We ran RPBE against the same mixture on NaSrMg (P3m1) (compare: mixture) and found that its energy in RPBE above the mixture of its competing phases is 32 meV per atom. When Ga4InN5 (#82) (compare: mixture) is calculated with RPBE against the same mixture relaxed again, the energy in RPBE above the mixture of its competing phases is 76 meV per atom. We ran RPBE against the same mixture on Y6Bi5Te7 (C222) (compare: mixture) and found that its energy in RPBE above the mixture of its competing phases is 41 meV per atom. We ran RPBE against the same mixture relaxed again on Mg5Al6O14 (C2/m) (compare: mixture) and found that its energy in RPBE above the mixture of its competing phases is 49 meV per atom. When Ca3NdO4 (#221) (compare: mixture) is calculated with RPBE against the same mixture relaxed again, the energy in RPBE above the mixture of its competing phases is 94 meV per atom. When B5Sc3Si (#155) (compare: mixture) is calculated with RPBE against the same mixture relaxed again, the energy in RPBE above the mixture of its competing phases is 41 meV per atom. When Ga2HgO4 (#227) (compare: mixture) is calculated with RPBE against the same mixture relaxed again, the energy in RPBE above the mixture of its competing phases is 68 meV per atom. We ran RPBE against the same mixture relaxed again on Bi2Pb4Te (#166) (compare: mixture) and found that its energy in RPBE above the mixture of its competing phases is 53 meV per atom.